Computed values

formula & symmetry & system & functional & remark & result \\
\hline
rhombohedral NbGaF6 & R-3 & neutral vacant gallium site, supercell size: 32 atoms & MS1 & - & calculated energy of the lowest unoccupied state relative to the highest occupied state 0.000 eV \\
rock-salt AgCl & Fm-3m & substitutional platinum on the silver site, 1 out of 16 & HISS & - & calculated energy of the lowest unoccupied state relative to the highest occupied state 1.537 eV; net spin magnetization integrated over the cell 1 μ_B; largest local spin magnetic moment μ_spin 0.756 μ_B \\
monoclinic LaGaSe2 & C2 & neutral selenium on the gallium site, supercell size: 32 atoms & r2SCAN & - & calculated energy of the lowest unoccupied state relative to the highest occupied state 0.000 eV \\
trigonal KBaVF6 & P3m1 & neutral copper interstitial defect, supercell size: 27 atoms & HSE06 & - & calculated energy of the lowest unoccupied state relative to the highest occupied state 0.783 eV; net spin magnetization integrated over the cell 7 μ_B; largest local spin magnetic moment μ_spin 2.035 μ_B \\
orthorhombic SiSe2 & Ibam & W substituting for Si, 1 in 16 & HISS & - & calculated energy of the lowest unoccupied state relative to the highest occupied state 1.861 eV \\
monoclinic Cu2GeSeTe2 & Cm & substitutional lead on the copper site, 1 out of 12 & r2SCAN & - & calculated energy of the lowest unoccupied state relative to the highest occupied state 0.000 eV \\
monoclinic Ag2SeO3 & P21/c & substitutional antimony on the selenium site, 1 out of 8 & DD-r²SCANH & - & calculated energy of the lowest unoccupied state relative to the highest occupied state 2.315 eV; net spin magnetization integrated over the cell 1 μ_B; largest local spin magnetic moment μ_spin 0.433 μ_B \\
monoclinic SnGe3Si12 & Cm & - & r2SCAN & - & calculated energy of the lowest unoccupied state relative to the highest occupied state 0.100 eV \\
tetragonal Ge3Si5 & P-4m2 & neutral vacant germanium site (site 2 of 2), supercell size: 32 atoms & HSE06 & - & calculated energy of the lowest unoccupied state relative to the highest occupied state 0.000 eV \\
tetragonal BeAgVO4 & I-4 & neutral native beryllium interstitial, supercell size: 35 atoms & HSE06 & - & calculated energy of the lowest unoccupied state relative to the highest occupied state 2.375 eV; net spin magnetization integrated over the cell 2 μ_B; largest local spin magnetic moment μ_spin 0.970 μ_B \\
orthorhombic Mg3V2O8 & Cmce & substitutional germanium on the magnesium site (site 1 of 2), 1 out of 6 & HISS & - & calculated energy of the lowest unoccupied state relative to the highest occupied state 3.070 eV \\
rhombohedral FrIBrCl & R3m & neutral native chlorine interstitial, supercell size: 32 atoms & PBEsol & - & calculated energy of the lowest unoccupied state relative to the highest occupied state 0.361 eV \\
Hf2Co12Si7 & P-6 & neutral Co vacancy (9-fold site), 42-atom cell & r²SCAN+rVV10 & doubtful: the moment doesn't fit the electron count, so bands are partly filled on this k-mesh & calculated energy of the lowest unoccupied state relative to the highest occupied state 0.000 eV \\
trigonal In4Al2P3As3 & P3m1 & neutral phosphorus on the aluminum site (site 1 of 2), supercell size: 48 atoms & PBEsol+D3(BJ) & - & calculated energy of the lowest unoccupied state relative to the highest occupied state 0.000 eV \\
P2Se & P21/m & I substituting for Se, 1 in 8 & r²SCAN+rVV10 & - & calculated energy of the lowest unoccupied state relative to the highest occupied state 0.000 eV \\
monoclinic Zn3SSeTe & Pm & substitutional arsenic on the tellurium site (site 1 of 2), 1 out of 4 & HSE06 & - & calculated energy of the lowest unoccupied state relative to the highest occupied state 0.000 eV \\
tetragonal Sr2CuSi2O7 & P-421m & - & r²SCANh & - & calculated energy of the lowest unoccupied state relative to the highest occupied state 2.742 eV; largest local spin magnetic moment μ_spin 0.761 μ_B \\
macedonite (PbTiO3) & - & substitutional antimony on the lead site, 1 out of 8 & HSE06 & - & calculated energy of the lowest unoccupied state relative to the highest occupied state 0.000 eV; largest local spin magnetic moment μ_spin 0.158 μ_B \\
InSiTe3 & P-31m & Be substituting for In, 1 in 6 & rVV10 & - & calculated energy of the lowest unoccupied state relative to the highest occupied state 0.000 eV \\
monoclinic Sb2AsS2 & C2/m & substitutional beryllium on the arsenic site, 1 out of 6 & HSE06+D3(BJ) & doubtful: a missing or small moment may come from starting with too little spin, or none & calculated energy of the lowest unoccupied state relative to the highest occupied state 0.000 eV \\
In4P3Sb & R3m & neutral P-on-Sb antisite, 32-atom cell & r²SCAN+D3(BJ) & - & calculated energy of the lowest unoccupied state relative to the highest occupied state 0.000 eV \\
trigonal MgCd4Zn3S8 & P3m1 & substitutional arsenic on the sulfur site (site 5 of 8), 1 out of 24 & HSE06 & - & calculated energy of the lowest unoccupied state relative to the highest occupied state 0.000 eV \\
NaCuZr2F11 & P-1 & - & HSE06 & - & calculated energy of the lowest unoccupied state relative to the highest occupied state 5.089 eV; largest local spin magnetic moment μ_spin 0.858 μ_B \\
B1 CdSe & - & substitutional silver on the cadmium site, 1 out of 16 & HSE06 & - & calculated energy of the lowest unoccupied state relative to the highest occupied state 0.000 eV \\